{"compound": "RuVCl₆", "space_group": "P31m, trigonal", "method": "HSE06", "calculated band gap [eV]": 1.6}
{"compound": "Hf8ON2", "space_group": "C2/m", "method": "r2SCAN", "calculated band gap [eV]": 0.0}